Relaxed structures from a DFT study of an O vacancy near the interface of ZrO2/SiO2 on Si(001)

They can include metastable forms and reference structures, such as a clean host or a free molecule. Learned potentials proposed many of the starting structures, and made any amorphous part.

A periodic cell (H8O259Si244Zr66, charge +2), relaxed in HSE06:
577
Lattice="10.8885 10.8885 0 -10.8885 10.8885 0 1.0815 -0.3679 38.1182" pbc="T T T"
O -2.547 8.084 0.236
O 2.868 13.593 0.177
O -2.518 19.01 0.25
Si -1.411 9.242 0.295
Si 4.049 14.715 0.297
Si -1.375 20.163 0.3
Si 1.999 7.02 0.38
Si -9.135 12.574 0.431
Si 2.049 17.937 0.4
Si -3.659 6.938 0.523
Si -6.716 9.36 0.468
Si 4.116 9.353 0.454
Si 1.614 12.592 0.457
Si -1.668 3.559 0.647
Si 7.536 12.663 0.607
Si -3.636 17.875 0.554
Si -3.38 12.721 0.657
Si -1.688 14.469 0.682
Si -6.685 14.873 0.708
Si 0.263 8.134 1.583
Si 0.29 19.037 1.579
Si -7.959 10.925 1.69
Si -2.402 10.896 1.73
Si 2.85 10.919 1.651
Si 5.697 13.658 1.679
Si 3.056 16.332 1.738
Si 0.211 2.776 1.828
Si -2.548 5.362 1.842
Si -5.213 8.156 1.795
Si 5.664 8.195 1.786
Si 8.525 10.9 1.752
Si 2.941 5.506 1.901
Si 0.129 13.638 1.895
Si -5.113 13.661 1.921
Si -2.538 16.287 1.869
Si -1.087 6.786 3.036
Si -9.321 9.534 3.039
Si 1.548 9.524 3.037
Si 4.298 12.252 3.003
Si -1.054 17.694 3.047
Si -3.834 9.562 3.084
Si 7.068 9.572 3.09
Si -6.594 12.26 3.113
Si 1.588 15.041 3.1
Si -1.025 1.298 3.184
Si -3.945 4.093 3.188
Si 1.543 4.137 3.197
Si -6.524 6.777 3.163
Si 4.373 6.832 3.208
Si -1.093 12.172 3.22
Si -3.869 15.047 3.316
Si -2.489 2.705 4.443
Si -7.94 8.182 4.423
Si -2.462 8.161 4.412
Si 2.93 8.21 4.45
Si 5.658 10.916 4.419
Si 2.956 13.617 4.405
Si -2.452 19.055 4.415
Si 0.196 5.497 4.521
Si -10.595 10.841 4.529
Si 0.27 10.828 4.527
Si -5.216 10.889 4.463
Si -7.945 13.626 4.483
Si -2.475 13.588 4.526
Si 0.252 16.373 4.483
Si -5.22 5.452 4.574
Si 5.662 5.493 4.626
Si -1.156 4.083 5.832
Si -3.813 6.827 5.841
Si 1.589 6.845 5.831
Si -6.58 9.526 5.819
Si -1.13 9.492 5.836
Si 4.313 9.557 5.812
Si -3.873 12.25 5.842
Si 1.626 12.256 5.816
Si 7.026 12.251 5.798
Si -1.103 14.983 5.84
Si 4.275 14.958 5.837
Si 1.601 17.733 5.821
Si -1.122 20.392 5.831
Si 4.279 4.089 5.879
Si -9.27 12.248 5.861
Si -3.799 17.746 5.87
Si 8.39 10.889 7.149
Si 0.224 2.728 7.187
Si -2.488 5.447 7.216
Si 2.925 5.477 7.195
Si -5.201 8.178 7.188
Si 0.225 8.158 7.212
Si 5.683 8.205 7.193
Si -7.912 10.895 7.216
Si -2.496 10.877 7.166
Si 2.97 10.913 7.202
Si -5.224 13.613 7.197
Si 0.254 13.611 7.185
Si 5.672 13.613 7.166
Si -2.468 16.338 7.212
Si 2.941 16.355 7.173
Si 0.234 19.048 7.201
Si -1.158 1.361 8.525
Si -3.877 4.079 8.544
Si 1.575 4.114 8.54
Si -6.572 6.801 8.537
Si 4.316 6.816 8.538
Si -9.298 9.523 8.547
Si -3.839 9.54 8.547
Si 1.592 9.531 8.539
Si 7.053 9.559 8.545
Si -1.145 12.248 8.52
Si -3.863 14.972 8.545
Si 1.595 15.003 8.535
Si -1.128 6.804 8.58
Si -6.554 12.262 8.574
Si 4.342 12.271 8.557
Si -1.118 17.7 8.577
Si 2.969 2.781 9.881
Si -5.223 5.441 9.912
Si 0.224 5.441 9.932
Si 5.666 5.446 9.903
Si -7.915 8.175 9.903
Si -2.502 8.173 9.925
Si 2.968 8.183 9.903
Si 8.389 8.181 9.915
Si -5.173 10.906 9.914
Si 0.191 10.866 9.874
Si 5.714 10.917 9.911
Si 11.075 10.866 9.872
Si -2.517 13.592 9.896
Si 8.361 13.597 9.901
Si 2.986 13.674 9.879
Si 0.235 16.33 9.922
Si 1.576 1.378 11.116
Si 1.587 12.269 11.107
Si -1.191 4.086 11.241
Si -6.514 9.53 11.241
Si 4.375 9.535 11.236
Si -1.18 14.974 11.229
Si 4.331 4.104 11.31
Si -3.883 6.814 11.265
Si 1.6 6.821 11.26
Si 7.007 6.82 11.252
Si -1.165 9.536 11.307
Si 9.722 9.539 11.306
Si -3.843 12.244 11.327
Si 7.04 12.25 11.333
Si 4.336 14.992 11.322
Si 1.605 17.705 11.26
Si -7.903 10.973 12.44
Si 2.99 10.976 12.438
Si 0.183 2.652 12.474
Si 0.195 13.543 12.464
Si -2.535 5.464 12.623
Si 2.977 5.512 12.645
Si 0.234 8.17 12.621
Si -2.531 16.355 12.599
Si 0.235 19.059 12.614
Si -5.189 8.178 12.678
Si 5.697 8.177 12.668
Si -2.542 10.847 12.738
Si 8.343 10.848 12.737
Si -5.197 13.615 12.693
Si 5.693 13.618 12.709
Si 2.982 16.403 12.651
Si 1.539 4.043 13.746
Si 1.544 14.931 13.744
Si -9.206 9.602 13.775
Si 1.686 9.606 13.772
Si -1.145 6.819 13.98
Si -6.597 12.204 13.969
Si -1.084 12.214 13.957
Si 4.292 12.202 13.973
Si 9.793 12.212 13.967
Si -3.859 15.016 14.043
Si -1.148 17.706 13.962
Si -3.862 4.125 14.072
Si -6.622 6.922 14.092
Si 4.267 6.916 14.083
Si -3.87 9.48 14.195
Si 7.012 9.477 14.184
Si 2.625 2.515 15.103
Si 0.055 5.176 15.112
Si 2.63 13.406 15.106
Si 0.056 16.071 15.097
Si 0.57 0.179 15.188
Si -2.154 2.966 15.236
Si 3.292 8.771 15.245
Si 0.577 11.072 15.188
Si -2.151 13.865 15.206
Si 5.868 5.758 15.346
Si -7.598 8.778 15.254
Si -5.779 10.403 15.27
Si 5.108 10.397 15.269
Si -5.022 5.769 15.361
Si -2.636 7.849 15.517
Si 8.243 7.844 15.493
O 1.572 1.386 15.633
O 1.575 12.28 15.642
O -1.037 4.08 15.714
O -1.036 14.974 15.698
O -3.815 6.768 15.814
O 7.069 6.761 15.803
H 0.837 5.797 16.203
H 0.839 16.696 16.185
O 3.031 3.327 16.449
O 3.049 14.225 16.445
O -2.727 13.105 16.532
O 0.325 10.237 16.58
O 8.174 13.091 16.568
O 0.32 21.13 16.584
O 2.501 8.639 16.708
H -5.501 10.83 16.671
H 5.391 10.818 16.671
O 2.503 19.544 16.72
O 5.143 5.366 16.75
O 5.137 16.293 16.772
O -1.977 8.106 17.01
O -1.978 19.001 16.977
Si 1.299 9.356 17.549
Si 1.289 20.248 17.557
Si 2.568 3.392 17.994
Si -3.022 13.606 18.037
Si 2.579 14.291 17.988
O -4.427 14.404 17.989
O 6.467 14.43 17.971
O -0.864 16.823 18.018
O 1.057 4.008 18.133
O -0.856 5.937 18.061
Si 7.86 13.614 18.064
O 1.063 14.898 18.113
Si 5.307 4.629 18.167
Si -1.091 7.528 18.25
Si 5.312 15.537 18.176
Si -1.103 18.413 18.218
O 0.34 19.138 18.247
O 0.351 8.257 18.259
O -1.674 3.499 18.547
O -1.67 14.383 18.52
O 2.62 1.913 18.615
O 2.639 12.811 18.607
O 3.814 4.204 18.668
Si -0.397 4.514 18.697
O -8.933 10.264 18.721
O 1.984 10.265 18.698
O 3.819 15.106 18.672
Si -0.398 15.406 18.663
O -3.361 12.36 18.982
O 7.479 12.402 19.039
O 5.914 5.568 19.34
O -4.955 5.571 19.359
Si 2.051 11.647 19.532
Si -8.865 11.649 19.552
O -1.841 7.781 19.696
O -1.878 18.659 19.651
O 0.516 1.239 19.945
O 0.547 12.116 19.936
O -4.224 10.08 20.006
O 6.603 10.122 20.068
O -0.196 15.645 20.242
O -0.185 4.74 20.279
Si -3.348 11.431 20.283
Si 7.497 11.464 20.338
O -1.771 11.114 20.552
O 9.078 11.146 20.58
Si -4.518 5.185 20.87
O -7.993 11.481 20.899
O 2.931 11.471 20.875
Si -4.558 16.095 20.86
Si -0.521 1.027 21.138
Si -0.498 11.903 21.122
O -3.072 4.545 21.158
O -3.111 15.453 21.153
Si -1.716 18.898 21.248
Si -1.697 8.005 21.298
Zr -4.912 8.784 21.303
Zr 5.925 8.823 21.372
O 5.281 15.034 21.504
O -5.651 15.058 21.499
O -4.544 6.646 21.59
O 6.304 6.677 21.558
O -3.851 12.122 21.649
O -0.547 19.853 21.645
O -0.546 8.958 21.743
O 7.012 12.138 21.72
O 3.247 16.644 21.721
O 3.219 5.77 21.802
Zr -1.202 15.361 21.842
Zr -1.182 4.478 21.888
O -0.86 13.298 21.931
O -0.868 2.414 21.974
O -6.751 8.223 21.982
O 4.088 8.246 22.008
O -1.587 6.593 22.144
O -3.065 8.57 22.077
O 7.817 8.578 22.052
O -1.589 17.492 22.103
O 2.794 3.168 22.232
O 2.837 14.045 22.198
Si 3.886 15.255 22.246
O 1.532 18.565 22.21
Si 3.857 4.364 22.278
O 1.507 7.675 22.334
O 0.164 0.292 22.418
O 0.179 11.18 22.414
Si 2.997 18.059 22.443
Si 2.984 7.187 22.52
O -5.476 10.24 22.606
O 5.338 10.292 22.674
Zr -7.821 11.925 22.811
Zr 3.109 11.924 22.777
O 0.369 15.7 23.188
Zr 0.674 20.105 23.174
O 0.378 4.844 23.25
Zr 0.676 9.244 23.266
O -8.324 9.945 23.319
Zr -3.33 6.634 23.415
Zr 7.547 6.664 23.365
O 2.574 9.987 23.39
Zr -4.332 11.745 23.531
Zr 6.54 11.761 23.61
O -6.041 12.822 23.583
O 4.816 12.803 23.688
O 1.565 1.842 23.838
O 1.598 12.72 23.805
O 3.834 4.554 23.945
O -4.436 5.013 23.946
O 3.844 15.478 23.9
O -4.462 15.949 23.89
Zr -0.49 1.541 24.045
Zr -0.467 12.44 24.021
O -2.493 12.874 24.042
O -2.066 15.78 23.977
O -2.048 4.899 24.05
O 5.851 7.645 24.12
O 8.383 12.893 24.105
O 3.318 18.07 24.109
Zr 1.812 3.85 24.249
O 3.326 7.192 24.189
O -5.025 7.596 24.162
Zr -6.466 9.175 24.153
Zr 1.833 14.734 24.193
Zr 4.405 9.221 24.264
O 0.561 18.726 24.737
Zr -0.472 6.062 24.839
O 10.62 10.625 24.845
Zr -0.486 16.933 24.766
O -2.181 18.362 24.821
O -2.178 7.464 24.883
O 0.578 7.864 24.863
O -4.681 10.164 24.941
O -0.231 10.648 24.866
O 6.195 10.174 24.992
Zr -3.409 14.521 25.043
Zr 5 5.949 25.079
O -7.236 11.237 25.095
Zr 5.005 16.805 25.097
Zr 7.489 14.519 25.152
O 0.07 3.097 25.348
O 3.678 11.182 25.283
O 0.09 13.985 25.303
O -4.355 12.59 25.54
O 1.352 16.372 25.509
O 1.358 5.487 25.599
O 6.533 12.589 25.62
Zr -6.385 13.125 25.692
Zr 4.491 13.082 25.826
O 2.678 3.033 26.016
O 2.677 13.941 25.966
O -5.301 14.924 25.972
O -7.205 8.768 26.063
O 5.557 14.908 26.063
Zr 2.118 18.193 26.099
Zr 2.132 7.298 26.231
O 3.677 8.748 26.19
O 6.668 6.342 26.39
O -4.19 6.279 26.469
O -2.272 9.783 26.615
O 8.558 9.81 26.612
O 3.725 16.915 26.63
O -1.113 6.037 26.727
O 3.767 5.979 26.703
O -1.106 16.934 26.652
Zr 8.291 7.643 26.826
Zr -4.068 10.664 26.777
Zr -2.594 7.596 26.887
Zr -0.357 10.445 26.937
Zr 10.487 10.418 26.904
Zr -7.897 10.477 26.926
Zr 6.762 10.695 26.869
O -2.904 14.678 26.932
O 1.436 0.808 27.032
O 1.275 20.034 26.951
O -2.932 3.754 27.056
O 1.274 9.142 27.102
Zr 3.022 10.464 27.104
O 1.476 11.7 27.083
O -0.946 12.39 27.118
Zr 0.89 2.757 27.217
O 9.905 12.359 27.152
Zr 0.92 13.65 27.185
O -6.219 11.772 27.327
O 4.693 11.816 27.502
O -4.395 8.863 27.656
O 6.449 8.877 27.699
Zr -4.384 15.875 27.925
Zr -4.389 4.935 28.037
O -0.878 18.906 28.031
O 1.832 17.716 28.144
O -0.914 7.957 28.176
O -3.676 12.114 28.201
O -0.539 3.94 28.296
O 1.948 6.874 28.309
O 7.229 12.073 28.297
O -0.505 14.861 28.281
Zr -2.027 13.45 28.422
O 2.15 3.827 28.521
Zr 8.875 13.374 28.547
O -5.946 14.566 28.456
O 2.23 14.575 28.466
O 4.908 14.598 28.624
Zr 3.326 16.313 28.626
O -2.843 17.201 28.567
Zr 3.405 5.44 28.699
O -2.86 6.193 28.714
Zr -0.912 16.845 28.782
Zr -0.927 5.88 28.877
O -8.062 9.624 28.914
O -5.738 6.424 28.976
O 5.228 6.411 29.018
O 10.61 10.333 29.02
O -0.35 10.395 29.046
O 2.735 9.714 29.138
Zr -5.449 12.688 29.106
Zr 0.868 19.432 29.072
Zr 0.77 8.566 29.215
Zr 5.591 12.802 29.367
O -3.415 14.705 29.447
Zr -5.182 8.37 29.472
O 0.73 1.932 29.562
Zr 5.809 8.353 29.556
O 7.317 14.38 29.588
O -5.588 10.507 29.693
O 0.708 12.793 29.677
O 5.413 10.524 29.806
O -7.304 12.379 29.895
O 3.688 12.423 30.056
O 0.147 17.921 30.213
Zr 2.237 2.907 30.342
O 0.133 6.942 30.302
O 9.144 12.634 30.426
O -1.859 12.811 30.371
Zr 2.254 13.827 30.399
O -3.6 8.339 30.54
O 7.449 8.287 30.507
O 2.8 15.972 30.503
Zr -7.382 10.335 30.624
O 3.318 4.708 30.651
Zr 3.657 10.41 30.717
Zr 10.821 11.358 30.746
Zr -0.177 11.404 30.819
O -1.151 4.442 30.999
O -4.979 13.358 30.992
O -1.3 15.568 30.979
O 1.078 20.317 30.991
O 4.496 8.531 31.129
O -6.468 8.551 31.071
O 0.663 9.41 31.126
Zr -2.961 14.301 31.324
O 5.868 13.331 31.431
Zr 7.988 14.139 31.58
O 1.973 0.972 31.782
O 1.802 11.786 31.812
O 1.07 14.601 31.95
O 1.351 3.852 32.046
Si 7.817 8.502 32.063
Si -3.322 8.553 32.108
O 3.531 14.275 32.202
Si -0.291 15.428 32.227
Si -0.158 4.484 32.287
O -3.754 4.956 32.267
O -3.821 15.809 32.309
Zr 0.385 18.83 32.309
O -1.58 18.911 32.286
O 2.536 6.932 32.396
Zr 0.12 7.817 32.377
O -1.817 8.174 32.394
O 7.515 10.036 32.449
O 2.473 18.097 32.408
O -3.748 10.067 32.535
O 9.936 11.015 32.512
O -1.478 11.419 32.517
Si -5.471 13.082 32.514
Zr 2.571 16.072 32.65
O -6.466 11.807 32.686
Si 4.813 13.431 32.665
Zr 3.187 4.954 32.772
O 3.034 9.818 32.841
O 0.359 16.778 32.803
O -0.02 5.921 32.937
O -4.414 7.618 32.94
O 6.74 7.62 32.931
O -7.792 9.834 32.919
O 7.88 12.656 32.868
O 4.536 3.407 33.044
O 4.166 11.949 32.966
O -3.869 12.735 32.971
Zr -6.79 7.99 33.148
Si 8.45 11.18 33.134
Si -8.042 11.409 33.097
O 4.757 16.828 33.124
Zr 3.925 7.982 33.155
Si -2.927 11.309 33.175
Si 2.629 11.358 33.153
O -0.917 3.468 33.345
Si -4.489 5.952 33.273
Si 6.56 6.04 33.331
O 4.913 6.069 33.321
O -1.111 14.513 33.328
O 5.405 14.104 34.025
O 0.377 19.624 34.132
O 0.301 8.692 34.156
O 2.237 1.029 34.461
O 1.89 11.641 34.523
O 2.431 5.193 34.57
O 2.452 16.114 34.608
O -3.711 5.86 34.7
O 8.274 10.95 34.745
O -3.548 16.722 34.727
O -3.044 11.144 34.788
Si -0.876 3.412 34.992
O 3.295 7.631 35.013
Si -0.882 14.338 34.971
O 3.475 18.505 34.997
O 0.608 13.724 35.334
O 0.64 2.869 35.425
O -1.654 7.454 35.449
O -1.288 4.88 35.506
O 3.482 13.362 35.533
O 8.824 13.362 35.508
O -2.152 13.461 35.451
O -1.541 18.369 35.458
Si 2.381 6.423 35.625
Si -0.152 8.1 35.58
Si 5.109 13.626 35.569
O -1.149 15.807 35.569
Si 2.498 17.356 35.641
Si -0.057 19.056 35.572
Si 2.027 2.061 35.688
O 3.465 2.88 35.705
Si -2.418 6.044 35.68
O 6.216 12.423 35.729
Si 1.951 12.792 35.67
Si -2.289 16.965 35.729
Si 7.829 12.106 35.784
Si -3.251 12.345 35.847
O -4.858 12.814 35.801
O 0.874 6.909 35.95
O 1.012 17.912 35.95
Si -6.042 13.66 36.51
O -0.079 9.187 36.815
O 5.432 14.644 36.803
O -0.026 20.127 36.824
O 2.085 1.212 37.077
O 2.855 5.867 37.088
O 1.881 12.099 37.13
O 2.936 16.793 37.099
O -3.032 5.988 37.182
O -5.35 14.938 37.227
O -2.948 16.904 37.205
O 8.167 11.642 37.284
O -2.937 11.858 37.331
H -0.153 3.68 37.444
H 5.832 9.549 37.352
H -4.999 9.581 37.375
H -0.166 14.511 37.454
O 4.14 7.821 38.106
O -6.758 7.907 38.107
O -6.611 13.143 38.074
